Compound; System; Method; (4+/3+) defect level above the top of the valence band [eV]; (3+/2+) defect level above the top of the valence band [eV]; (2+/+) defect level above the top of the valence band [eV]; (+/0) defect level above the top of the valence band [eV]; (0/−) defect level above the top of the valence band [eV]; (−/2−) defect level above the top of the valence band [eV]
m-HfO2; oxygen divacancy (Va_O–Va_O); r2SCAN; 2.39; 2.75; 2.84; 3.40; 4.07; 4.49